First-principles data

* UKF<sub>6</sub> (space group R-3): LDA+U magnetic moment 0.1 μB/atom